With SevenNet-l3i5 (machine-learned potential), we obtain for antiperovskite Ca3OPb an E_f of -1.6 eV per atom.
With DFT-PBE, we obtain for GaIn2Lu (No. 123) an E_f of -0.4 eV per atom.
Calculations on AlCCrTa (No. 186) with DFT-PBE (remark: doubtful: it includes the strain energy of another functional's geometry) yield an E_f of -0.3 eV per atom.
With rev-vdW-DF2, we obtain for CdS2Sn (No. 129) an E_f of -0.4 eV per atom.
Calculations on NbO6SnSrTi (No. 216) with DFT-PBE yield an E_f of -2.5 eV per atom.
Calculations on GeY3SbS7 (P3m1) with rVV10 yield an E_f of -1.5 eV per atom.
With DFT (r2SCAN), we obtain for CoCuPt (No. 156) (remark: not the ground state; doubtful: it includes the strain energy of another functional's geometry) an E_f of 0.0 eV per atom.
With DFT-PBEsol, we obtain for As2Mg2Sr (No. 164) an E_f of -1.0 eV per atom.
Calculations on Zn2Fe2Nb2O9 (Cc) with PBE+U yield an E_f of -2.3 eV per atom.
Calculations on cubic perovskite BaH3Li with DFT (LDA) yield an E_f of -0.7 eV per atom.
Measurements on InAs (F-43m) find a formation enthalpy of -58.6 kJ/mol, or -0.304 eV/atom (298 K). Calculations on wurtzite InAs (P63mc) with DFT (LDA) yield an E_f of -0.2 eV per atom.
With RPBE, we obtain for AlGa5PSb5 (No. 8) an E_f of -0.2 eV per atom.
With DFT-PBEsol, we obtain for GeSi5 (No. 119) an E_f of 0.0 eV per atom.
With r2SCAN+rVV10, we obtain for O6PbRu2Sr (No. 121) (remark: doubtful: it includes the strain energy of another functional's geometry) an E_f of -1.7 eV per atom.
With LAK, we obtain for Ga5InP6 (No. 8) (remark: doubtful: it includes the strain energy of another functional's geometry) an E_f of -0.5 eV per atom.
With DFT (r2SCAN), we obtain for AgAl3 (No. 221) (remark: doubtful: it includes the strain energy of another functional's geometry) an E_f of 0.1 eV per atom.